Simulation summary

scalar-relativistic Hartree-Fock gives the isolated neutral Re–Bi diatomic system (lowest potential curve found, separated-atom asymptote set to zero) (remark: not checked against measurements) an interaction energy ΔE_int at 1 Å of 374.5 eV and an interaction energy ΔE_int at 1.1 Å of 244.0 eV.
r2SCAN-D4/SMD//B3LYP-D4 predicts that the aqueous cleavage of the Zn-O bond of Zn(OH)(H2O)2-OSn(OH)3 (a cluster model of an oxide of In, Ga, Zn or Sn, such as IGZO or ITO) by water (3 further explicit waters, in pure water, hydrolysis) (remark: this method missed its lab check; the change with temperature is unreliable; the metal has fewer neighbors than in many solids, so may react far more easily than its film; the metal may hold too few waters; ωB97M-V's barriers on metals are below measured ones; forms with a further bridge, which can be much lower, were left out) has a log10 of the pseudo-first-order Eyring rate constant per bond in s⁻¹ at 80 °C in pure water of 9.2 and a log10 of the pseudo-first-order Eyring rate constant per bond in s⁻¹ at 160 °C in pure water of 9.9.